First-principles data

[PBEsol] hexagonal intermetallic Cu3Sn (P63/mmc, No. 194), aluminum atom occupying a copper lattice site (Al(Cu)), 1 in 18: D(E) averaged from about 0.4 eV below to about 0.4 eV above E_F = 0.242 states/eV per atom